DFT results

When HgAg2GeSe3Te in Cm, #8 (at p = 1 GPa) is calculated with r2SCAN, the longest Ag bond length in the first coordination shell is 2.788 angstrom and the (V − V_0)/V_0 is -2.406 %.